First-principles data

compound	space group	system	theory	remark	result
Cs2FeCdGe6N6	Fm-3m	-	PBE	doubtful	E_form 0.61 eV atom⁻¹
RbNaH2O2	Pm	(001) biaxial strain, ε = +1%	PBE	without LO-TO splitting	highest phonon wavenumber at q = 0 (without LO–TO splitting) 3729 1/cm